When rhombohedral AgCoO₂ (space group R-3m) (+1.5% [0001] uniaxial strain) is calculated with r2SCAN meta-GGA, the lowest optical phonon at the zone centre (negative if imaginary) is 86.88 cm⁻¹.
We ran PET-MAD-S 1.6 (machine-learned potential) on WTiO4 (space group I-4m2) (+2% biaxial strain in the (001) plane, other dimensions held) and found that its lowest optical phonon at the zone centre (negative if imaginary) is 101.3 cm⁻¹.
When hexagonal ordered In₀.₅Ga₀.₅S (space group P-6m2) is calculated with SevenNet-0+D3(BJ) (machine-learned potential), the lowest optical phonon at the zone centre (negative if imaginary) is 25.47 cm⁻¹.
We ran PET-OMAD-S (machine-learned potential) on orthorhombic TiAl₂ (space group Cmmm) (+2% [010] uniaxial strain) and found that its lowest optical phonon at the zone centre (negative if imaginary) is 206.8 cm⁻¹.
We ran DFT (PBEsol) on tetragonal In₂GaPSb₂ (space group I-4m2) and found that its lowest optical phonon at the zone centre (negative if imaginary) is 42.78 cm⁻¹.
We ran DFT (PBEsol) on trigonal In₂AlAsSb₂ (space group P3m1) ((0001) plane strained biaxially by +3%, remaining dimensions unchanged) and found that its lowest optical phonon at the zone centre (negative if imaginary) is 37.61 cm⁻¹.
We ran GFN1-xTB (tight binding) on AgCuHgI4 (space group P222) (+2.4% biaxial strain in the (100) plane) and found that its lowest optical phonon at the zone centre (negative if imaginary) is 42.50 cm⁻¹.
We ran PET-OMat-S (machine-learned potential) on rhombohedral PtCo₅Al₂ (space group R-3m) and found that its lowest optical phonon at the zone centre (negative if imaginary) is 95.28 cm⁻¹.
When tetragonal AlBP₂ (space group P-4m2) is calculated with r2SCAN meta-GGA, the lowest optical phonon at the zone centre (negative if imaginary) is 204.5 cm⁻¹.
When zinc-blende InP (-1% [110] uniaxial strain) is calculated with SevenNet-0+D3(BJ) (machine-learned potential), the lowest optical phonon at the zone centre (negative if imaginary) is 278.4 cm⁻¹.
When rhombohedral Sc₂Se₂Te (space group R3m) is calculated with DFT-LDA, the lowest optical phonon at the zone centre (negative if imaginary) is 63.33 cm⁻¹.
We ran GFN1-xTB (tight binding) on orthorhombic BN (space group Fmm2) ((010) biaxial strain, ε = +1.2%) and found that its lowest optical phonon at the zone centre (negative if imaginary) is 646.9 cm⁻¹.
When trigonal MoTaC₂ (space group P-3m1) is calculated with MACE-MPA-0 (machine-learned potential), the lowest optical phonon at the zone centre (negative if imaginary) is 94.41 cm⁻¹.
When Al4SbPAs2 (space group Pm) (-1% biaxial strain in the (001) plane) is calculated with GFN1-xTB (tight binding), the lowest optical phonon at the zone centre (negative if imaginary) is -41.58 cm⁻¹.
We ran PET-OMat-S+D3(BJ) (machine-learned potential) on hexagonal WMoS₂Se₂ (space group P-6m2) ((0001) biaxial strain, ε = +3%) and found that its lowest optical phonon at the zone centre (negative if imaginary) is 26.99 cm⁻¹.
We ran r2SCAN meta-GGA on trigonal ordered Cd₀.₅Mg₀.₅Te (space group P3m1) and found that its lowest optical phonon at the zone centre (negative if imaginary) is 35.02 cm⁻¹.